Computed values

hexagonal MoFeP₂ (#194) by HSE => calculated band gap 0.00 eV
tetragonal SrPt₂Si₂ (#139) by r²SCAN, for the best-conducting or the mean polarisation (remark: above a zero of ε1 at 2.64 eV that is too damped to count) => lowest plasmon energy for the most conductive or the average polarisation 16.26 eV